formula & symmetry & case & functional & ΔV/V0 [%] \\
\hline
CaHfO2S & P4/mmm, tetragonal & at 6 GPa & DFT (PBE) & -4.640 \\
TiNbO4 & P-4m2, tetragonal & at 6 GPa & DFT (PBEsol) & -3.186 \\
SbTaAs2Cl2 & P3m1, trigonal & at 4 GPa & PBE+D3(BJ) & -8.208 \\
PbSnSTe & R3m, rhombohedral & at 2 GPa & DFT (PBE) & -4.598 \\
HfZrO4 & P4/mmm & at 8 GPa & DFT (PBE) & -3.026 \\
SrSnPb2 & P4/mmm & at 0.5 GPa & r2SCAN meta-GGA & -1.217 \\
ordered Ge0.7Si0.3 & R3m, rhombohedral & at 0.5 GPa & DFT (PBE) & -0.721 \\
Ba2Hf2Se3Te3 & P-6m2, hexagonal & at 2 GPa & DFT (PBE) & -5.462 \\